We ran r2SCAN on Al_Ge in Ni2ZrGe2 (space group I4/mmm, No. 139) (1 out of 10) and found that its electronic DOS in a window of about ±0.4 eV centered on the Fermi energy is 0.651 states/eV per atom. When Ta_Cu⁰ in TaCuGe (space group Pnma, No. 62) (24-atom host supercell) is calculated with r²SCAN+SOC, the electronic DOS in a window of about ±0.4 eV centered on the Fermi energy is 0.325 states/eV per atom. We ran HSEsol on Vac_Pd⁰ (site 3 of 3) in Pd5Au2Ag (space group Pbam, No. 55) (32-atom host supercell) and found that its electronic DOS in a window of about ±0.4 eV centered on the Fermi energy is 0.623 states/eV per atom. We ran r2SCAN on a neutral Ca interstitial in BaCaCu2Si2 (space group P-3m1) (24-atom cell) and found that its electronic DOS in a window of about ±0.4 eV centered on the Fermi energy is 0.468 states/eV per atom. When Al_Au⁰ (13-fold site) in SrMg2Au4Al (space group R-3m, No. 166) (32-atom host supercell) is calculated with PBEsol, the electronic DOS in a window of about ±0.4 eV centered on the Fermi energy is 0.355 states/eV per atom. When As_Sb in Au5AgSb (space group P4/mmm, No. 123) (1 out of 4) is calculated with HSE12, the electronic DOS in a window of about ±0.4 eV centered on the Fermi energy is 0.297 states/eV per atom. When a neutral Sb vacancy in Co4SnSb12 (space group Im-3) (34-atom cell) is calculated with optB86b-vdW, the electronic DOS in a window of about ±0.4 eV centered on the Fermi energy is 0.289 states/eV per atom. We ran HSE06 on D019 Ni3In and found that its electronic DOS in a window of about ±0.4 eV centered on the Fermi energy is 0.376 states/eV per atom, its spin polarization ratio near the Fermi energy is -36.58 % and its largest on-site spin moment is 0.701 μ_B. When H_i⁰ in IrRh4Al5 (space group P4/mmm, No. 123) (40-atom host supercell) is calculated with BEEF-vdW, the electronic DOS in a window of about ±0.4 eV centered on the Fermi energy is 0.356 states/eV per atom. When Heusler FeCo2Ga is calculated with LDA, the electronic DOS in a window of about ±0.4 eV centered on the Fermi energy is 0.711 states/eV per atom, the spin polarization ratio near the Fermi energy is -34.51 % and the largest on-site spin moment is 2.665 μ_B. We ran r2SCAN on MnCoAl2 (space group Fm-3m, No. 225) and found that its electronic DOS in a window of about ±0.4 eV centered on the Fermi energy is 0.431 states/eV per atom, its spin polarization ratio near the Fermi energy is -19.94 % and its largest on-site spin moment is 3.515 μ_B. We ran LDA on a neutral Ge-on-Pt antisite in BaPtSnGe2 (space group I4mm) (25-atom cell) and found that its electronic DOS in a window of about ±0.4 eV centered on the Fermi energy is 0.344 states/eV per atom. We ran HSE06 on Vac_Al⁰ in ZrRhAl2 (space group P4/mmm, No. 123) (32-atom host supercell) and found that its electronic DOS in a window of about ±0.4 eV centered on the Fermi energy is 0.473 states/eV per atom. When Ca2Pd4Ga3Sb (space group P-4m2, No. 115) is calculated with SG4, the electronic DOS in a window of about ±0.4 eV centered on the Fermi energy is 0.466 states/eV per atom. When IrRh2Ni2Al5 (space group R3m, No. 160) is calculated with HSE06, the electronic DOS in a window of about ±0.4 eV centered on the Fermi energy is 0.296 states/eV per atom. We ran PBEsol on In_Mg in MgTi2Sn (space group P4/mmm, No. 123) (1 out of 8) and found that its electronic DOS in a window of about ±0.4 eV centered on the Fermi energy is 0.992 states/eV per atom. When Br_Te in AuCu2GeTe4 (space group I-42m, No. 121) (1 out of 16) is calculated with r2SCAN, the electronic DOS in a window of about ±0.4 eV centered on the Fermi energy is 0.369 states/eV per atom. When Mn_Co in L10 CoPt (25% Mn-doped) is calculated with r2SCAN, the electronic DOS in a window of about ±0.4 eV centered on the Fermi energy is 0.677 states/eV per atom, the spin polarization ratio near the Fermi energy is -37.68 %, the total spin moment per cell is 11.17 μ_B and the largest on-site spin moment is 3.768 μ_B. We ran PBEsol on Pt_Ni (next to 8 Al and 6 Ni) in RuNi3Al4 (space group P4/mmm, No. 123) (1 out of 12) and found that its electronic DOS in a window of about ±0.4 eV centered on the Fermi energy is 0.438 states/eV per atom. When Sn_Bi in Mg4Ag5Bi (space group P4/mmm, No. 123) (1 out of 4) is calculated with PBEsol (remark: doubtful), the electronic DOS in a window of about ±0.4 eV centered on the Fermi energy is 0.271 states/eV per atom. We ran HSE06 on Mn_Ta⁰ in Ta3Mn (space group Pm-3n, No. 223) (32-atom host supercell) and found that its electronic DOS in a window of about ±0.4 eV centered on the Fermi energy is 0.710 states/eV per atom. We ran PBEsol on Mg2LaPt2 (space group P4/mmm) and found that its electronic DOS in a window of about ±0.4 eV centered on the Fermi energy is 0.531 states/eV per atom. When Vac_Se⁰ (site 2 of 2) in Y4GaTeSe2 (space group P2/m, No. 10) (32-atom host supercell) is calculated with HSE06, the electronic DOS in a window of about ±0.4 eV centered on the Fermi energy is 0.349 states/eV per atom. When Cu8In3Sn (space group P3m1, No. 156) is calculated with SOGGA, the electronic DOS in a window of about ±0.4 eV centered on the Fermi energy is 0.271 states/eV per atom. When Vac_N⁰ (site 3 of 3) in In3AlN3As (space group P3m1, No. 156) (32-atom host supercell) is calculated with LDA, the electronic DOS in a window of about ±0.4 eV centered on the Fermi energy is 0.129 states/eV per atom. When H_i⁰ in YbCu4Cd (space group F-43m, No. 216) (24-atom host supercell) is calculated with HSE06 (remark: doubtful), the electronic DOS in a window of about ±0.4 eV centered on the Fermi energy is 0.375 states/eV per atom. We ran r2SCAN on Vac_Zr⁰ (site 1 of 4) in Zr7CN6 (space group C2/m, No. 12) (42-atom host supercell) and found that its electronic DOS in a window of about ±0.4 eV centered on the Fermi energy is 0.260 states/eV per atom. We ran HSE12s on Cu substituting for Mg in MgTiZn (space group P4/nmm) (1 in 8) and found that its electronic DOS in a window of about ±0.4 eV centered on the Fermi energy is 0.468 states/eV per atom. We ran HSE06 on Rh_Cu (site 2 of 2) in enargite-type Cu3SbS4 (1 out of 12) (remark: doubtful: the average over energy may be far from the value at the Fermi level itself, and can even change the other way) and found that its electronic DOS in a window of about ±0.4 eV centered on the Fermi energy is 0.135 states/eV per atom. When Vac_Ta⁰ (site 1 of 2) in ZrTa3C4 (space group Pmmm, No. 47) (32-atom host supercell) is calculated with N12 (remark: doubtful), the electronic DOS in a window of about ±0.4 eV centered on the Fermi energy is 0.265 states/eV per atom. When Pd_Pt in A15 Mo3Pt (space group Pm-3n, No. 223) (1 out of 8) is calculated with r2SCAN, the electronic DOS in a window of about ±0.4 eV centered on the Fermi energy is 0.972 states/eV per atom. We ran TM on AgSn5 (space group Fmmm, No. 69) and found that its electronic DOS in a window of about ±0.4 eV centered on the Fermi energy is 0.443 states/eV per atom.